1. Au₅Ca (F4̄3m), on the lattice of SrAu5: HSE (remark: doubtful) electronic DOS in a window of about ±0.2 eV centered on the Fermi energy 0.283 states/eV per atom
2. CaYAuAg (F-43m): GGA-PBEsol electronic DOS in a window of about ±0.2 eV centered on the Fermi energy 0.671 states/eV per atom, mean Fermi velocity ⟨vF⟩ 5.784 10⁵ m/s, VRH shear modulus G 28.46 GPa, VRH Young's modulus 75.23 GPa, elastic constant C11 99.11 GPa, elastic constant C12 55.87 GPa